Computed values

Within r²SCAN, AuICl2 (C2221) is found to have a principal component of the electric field gradient at the chlorine nucleus of 32.52 10²¹ V/m², a η$_{Q}$(Cl) of 0.07, a ³⁵Cl NQR frequency of 32.15 MHz and a magnitude of the quadrupole coupling constant (QCC) of ³⁵Cl of 64.25 MHz. Within r²SCAN, GaBr$_{3}$Cl$_{6}$ (R$\bar{3}$) is found to have a principal component of the electric field gradient at the chlorine nucleus of 21.28 10²¹ V/m², a η$_{Q}$(Cl) of 0.88, a ³⁵Cl NQR frequency of 23.61 MHz and a magnitude of the quadrupole coupling constant (QCC) of ³⁵Cl of 42.05 MHz. Within r2SCAN+D4, TeCl$_{2}$F$_{2}$ (C2/c) is found to have a principal component of the electric field gradient at the chlorine nucleus of 29.16 10²¹ V/m², a η$_{Q}$(Cl) of 0.16, a ³⁵Cl NQR frequency of 28.92 MHz and a magnitude of the quadrupole coupling constant (QCC) of ³⁵Cl of 57.61 MHz. RhTeCl (C2/m) was studied in r2SCAN+D4, where its principal component of the electric field gradient at the chlorine nucleus equals 4.17 10²¹ V/m², its η$_{Q}$(Cl) equals 0.61, its ³⁵Cl NQR frequency equals 4.37 MHz and its magnitude of the quadrupole coupling constant (QCC) of ³⁵Cl equals 8.24 MHz.